Formula	System	Method	Remark	log₁₀ of the equilibrium fractional surface coverage of the undissociated molecule at 250 °C, reactions excluded
amorphous SiO₂ surface bearing 4.1 OH groups per nm²	tricarbonyl(cycloheptatriene)molybdenum adsorbed on a full inhibitor layer of (dimethylamino)trimethylsilane (bound by SiMe3(NMe2) + H* → SiC3H9* + C2H7N; 2.8 per nm²), 10 Pa gas pressure, 1.45 nm² cell	transition-state theory on r2SCAN+rVV10	not checked against measurements; one patch of a glass that a learned potential made; the slab has a lower form; with estimated vibrations	-9.0
Mo (110), bare	HfCl4 adsorbed on a full inhibitor layer of butylphosphonic acid (bound by BuPO3H2 → PC4H10O3* + ½ H2; 5.9 per nm²), 10 Pa gas pressure, 1.54 nm² cell	transition-state theory on optB88-vdW//r2SCAN+rVV10	not checked against measurements; with estimated vibrations	-8.9